## amorphous SiO2 with 4.1 OH per nm², reaction [C4H9O3P]H* + MoCl5 → [C4H9O3P]MoCl4* + HCl at a full inhibitor layer of butylphosphonic acid (bound by BuPO3H2 + OH* → PC4H10O3* + H2O; 3.4 per nm²), 1.45 nm² cell, gas at 10 Pa
transition-state theory on r2SCAN+rVV10 results
remark: not checked against measurements; a chelated product may be lower; one patch of a glass that a learned potential made; the slab has a lower form; with estimated vibrations
Arrhenius activation energy for desorption of the gaseous product at 400 °C: 0.76 eV
log10(ν_des / s⁻¹) of the gaseous product at 400 °C: 16.3
log10 of the desorption rate constant of the gaseous product in s⁻¹ at 400 °C: 10.6